tetragonal SnO, Y substituting for Sn next to K substituting for Sn, defect charge of 0 by r2SCAN (remark: such values missed their lab check, which had only other elements) -> average change in tin 3d binding energy from its perfect-crystal value for 2 atoms 4.8 Å from the defect center (initial-state approximation) 0.07 eV, ΔEB(Sn 3d) w.r.t. perfect bulk (initial-state approx., 1 atom, 4.9 Å from defect center) -0.26 eV, ΔEB(Sn 3d) w.r.t. perfect bulk (initial-state approx., 1 atom, 5.5 Å from defect center) 0.07 eV